{"compound": "a-InGaZnO4 at a low density of 5.53 g/cm³", "system": "Ga atom (bonded to 4 O; 3.70 Å from the defect) at an O vacancy holding one H (charge -1; as H on metal; the missing O was bonded to 2 In and 1 Zn; nearest metals Zn at 1.7 Å, In at 1.7 Å, In at 2.3 Å, Zn at 3.2 Å and In at 3.3 Å)", "method": "HSE06 on r2SCAN geometries", "remark": "such values missed their lab check; a learned potential made the glass; metals trap two of the electrons, and in HSE06 such forms are almost never as stable as charge +1", "quadrupole coupling C_Q of ⁷¹Ga [MHz]": -18.5}
{"compound": "rutile TiO2", "system": "(101) film at +3% biaxial strain, space group P1", "method": "r2SCAN+rVV10", "remark": "not checked against measurements", "share of O in the valence band edge": 0.95, "share of Ti in the valence band edge": 0.05, "share of Ti in the conduction band edge": 0.96}
{"compound": "non-crystalline HfO2 with 6.7 surface OH groups per square nanometer", "system": "reaction O-H* + Ru(EtCp)2 → O-Ru(EtCp)* + EtCpH (Ru(EtCp)2 = bis(ethylcyclopentadienyl)ruthenium) at a full inhibitor layer of acetic acid (bound by AcOH + OH* → C2H3O2* + H2O; 6.7 per nm²), less one molecule per cell,, 1.19 nm² periodic slab, gas held at 10 Pa", "method": "transition-state theory on HSE06-D3(BJ)//r2SCAN+rVV10", "remark": "not checked against measurements; a surface atom is drawn up, over an unknown barrier; one patch of a glass that a learned potential made; other bonds change too; with estimated vibrations", "Arrhenius activation energy of desorption of the gaseous product (250 °C) [eV]": 0.87, "log10 of the rate constant of desorption of the gaseous product in s⁻¹ (250 °C)": 10.3}
{"compound": "SiH3N(C(CH3)(NCH(CH3)2))(CH(CH3)2)* on Ni/Si-terminated NiSi(111)", "method": "detailed balance with unit sticking on optB88-vdW//rev-vdW-DF2", "remark": "the same calculation in rev-vdW-DF2 missed its lab check on binding energies", "log10 of the desorption rate constant in s⁻¹ (200 °C)": 4.6, "log10 of the desorption rate constant in s⁻¹ (300 °C)": 7.2, "log10 of the desorption rate constant in s⁻¹ (400 °C)": 9.0}